{"formula": "amorphous SiO2 with 4.1 OH per nm²", "case": "band of the antisymmetric Si-O stretch of OH bonded to Si (mixed with the Si-O stretch of O bonded to Hf and Si; 2 modes per cell) at the reacting site before the step O-H* + (O)2Hf(NEtMe)2* → (O)3Hf(NEtMe)* + HNEtMe (earlier: Hf(NEtMe)4 binds at O-H and loses NEtMe as HNEtMe, then the grafted group loses NEtMe as HNEtMe to another O-H), 1.5 nm² cell", "xc": "DFT (PBEsol)", "remark": "such values missed their lab check in r2SCAN+rVV10; one small patch, and a learned potential made the glass", "harmonic wavenumber (intensity-weighted mean) [cm-1]": 1012}
{"formula": "β-Si₃N₄(0001) surface terminated with 6.0 NH₂ and 6.0 NH per nm²", "case": "band of the rock of NH2 bonded to Si (mixed with the motion of the slab's own bonds; Si-N stretch of NH2 bonded to Si; the higher in wavenumber of 2 such; 5 modes per cell) at the reacting site before the step N-MoF5* + N2H4 → N-MoF4(NHNH2)* + HF (earlier: MoF6 binds at N-H and loses F as HF; one surface proton had also moved), cell area 1.5 nm²", "xc": "DFT (PBEsol)", "remark": "such values missed their lab check in r2SCAN+rVV10", "harmonic wavenumber (intensity-weighted mean) [cm-1]": 857}